According to DFT-PBE, the lanthanum yttrium lutetium oxide La2YLuO6 (P3m1, trigonal) (uniaxial strain ε = +0.5% along [0001]) has a conduction-band effective mass of 1.09 m₀.
According to DFT-PBEsol, ordered Mg0.2Zn0.8S0.8Se0.2 (R3m, rhombohedral) ((10-10)-plane biaxial strain: +1.5%) has a conduction-band effective mass of 0.16 m₀.
At the r2SCAN+rVV10 level, ordered Sn0.8Ge0.2Se2 (P-3m1, trigonal) (remark: doubtful: the gap is so narrow that the bands may be inverted) shows a conduction-band effective mass of 0.43 m₀.
According to mBJ, the yttrium aluminum nitride YAlN2 (P-4m2, tetragonal) has a conduction-band effective mass of 0.36 m₀.
According to PBE+D3(BJ), TiCaO2Cl2 (Pmm2, orthorhombic) (remark: doubtful) has a conduction-band effective mass of 1.05 m₀.
At the DFT-PBEsol level, gahnite (Al2ZnO4) ((001)-plane biaxial strain: +2.4%) shows a conduction-band effective mass of 0.33 m₀.
According to DFT-PBE, Mg3CdZn2S6 (P3m1) has a conduction-band effective mass of 0.20 m₀.
At the PBEsol+D3(BJ) level, B3PAsSb (P3m1) shows a conduction-band effective mass of 0.31 m₀.